- gaseous Ru(C6H6), name: (benzene)ruthenium: binary-encounter-Bethe (BEB) theory on Hartree-Fock orbitals with an ωB97M-V threshold (remark: not checked against measurements; Hartree-Fock's electronic state may differ from DFT's) total cross section for ionization by electron impact at 50 eV 19.6 Å², total cross section for ionization by electron impact at 70 eV 20.5 Å², total cross section for ionization by electron impact at 100 eV 19.8 Å², total cross section for ionization by electron impact at 200 eV 15.7 Å², total cross section for ionization by electron impact at 500 eV 9.21 Å², total cross section for ionization by electron impact at 1000 eV 5.59 Å²
- elementary step AlH(CH3)I* → AlHI* + CH3* on Al3Sc(111) with mixed Al/Sc termination: RPBE//rev-vdW-DF2 forward barrier Ea,fwd, referenced to the adsorbed reactant 0.95 eV, transition-state level on the energy profile, with the gas-phase reactant as zero -0.17 eV
- gas-phase ion-pair formation e⁻ + ZnH(NEtMe) → ZnH⁻ + NEtMe⁺ (rearranged) + e⁻: ωB97M-V//ωB97X-D3(BJ) (remark: not checked against measurements) Eth (thermochemical, 0 K) 7.35 eV
- AlF3 on Al/Co-terminated CoAl(110): rev-vdW-DF2 (remark: this method missed its lab check) surface binding energy of the adsorbate, Eb (negative if bound) -1.86 eV, formation energy (reference species: Al(s), HF(g), H2(g)) -5.58 eV
- Ge(110) surface with all other surface sites capped by H, reaction SiHCl3(g) → SiHCl2* + Cl* (dissociative adsorption) at two bonded surface atoms (bare Ge and bare Ge), in-plane supercell area 1.36 nm²: rev-vdW-DF2//r2SCAN+rVV10 (remark: not checked against measurements) adsorption energy of the reactant before it reacts (negative values mean binding) -0.32 eV, reaction energy relative to the separated reactants -1.24 eV
- cubic RuSi in Pm-3m, randomly distributed substitutional Ru on Si sites, concentration 12% on the silicon sublattice, 6.1 per 100 sites overall, frozen ions, orientationally averaged: r2SCAN + Kubo-Greenwood on PBEsol geometries (remark: not checked against measurements) residual resistivity ρ0 176 μΩ cm, residual resistivity per unit defect concentration 29 μΩ cm per % of sites
- hydroxylated α-cristobalite SiO2(101) (single silanols, 4.9 OH/nm²), C atom (in C6H14NSi; bonded to 2 H, N and C; one of 2 alike) of the adsorbed product of the step O-H* + SiMe3(NC4H8) → O-SiMe2(NC4H8)* + CH4, surface concentration Γ = 0.61 nm⁻²: PBEsol ΔSCF on r2SCAN+rVV10 geometries (remark: its lab check passed, but had no case like this; the product may have lower forms) C 1s core-level binding energy (CLBE, from the surface's pre-adsorption vacuum level, aligned to one measured peak) 291.09 eV
- the gas-phase reaction InCp + NH3 → In(NH2) + CpH: PBE0-D3(BJ) (remark: not checked against measurements) enthalpy of reaction at 298 K 119.3 kJ/mol, reaction entropy at 298 K and 1 bar 30 J/(mol K)
- H2 on Ni/Si-terminated NiSi(111): detailed balance with unit sticking on rev-vdW-DF2 (remark: this method missed its lab check on binding energies) desorption rate constant at 200 °C, log10(k/s⁻¹) 10.9, desorption rate constant at 300 °C, log10(k/s⁻¹) 10.9, desorption rate constant at 400 °C, log10(k/s⁻¹) 10.8
- nitrogen substituting for oxygen in amorphous indium gallium zinc oxide (In:Ga:Zn = 2:2:1), O site, original bond lengths 1.93 Å (Ga), 2.09 Å (In), 2.15 Å (Zn), 2.15 Å (In): HSE06 (remark: a learned potential made the glass; not checked against measurements, and a related check on crystals missed; one site in one model) (+1/−1) defect level above the top of the valence band 1.69 eV
- 4H-SiC, O interstitial, overall spin moment 1 μB when the defect charge is -1, 0 μB when it is -2, metastable arrangement when it is -1: DD-r2SCAN (remark: one charge is never the lowest (negative U); such values missed their lab check) luminescence band width at 0 K for capture of an electron by the defect with charge -1 0.66 eV
- bare Ru(0001), inhibitor layer of hexamethyldisilazane (bound by SiMe3(NHSiMe3) → Si2C6H18N* + ½ H2), 1.57 nm² cell: r2SCAN+rVV10 (remark: this method missed its lab check on layers' densities and losses) reaction energy per additional molecule on increasing the coverage from 0 to 0.6 nm⁻² -1.51 eV, reaction energy per additional molecule on increasing the coverage from 0.6 to 1.3 nm⁻² -1.23 eV, reaction energy per additional molecule on increasing the coverage from 1.3 to 1.9 nm⁻² -1.12 eV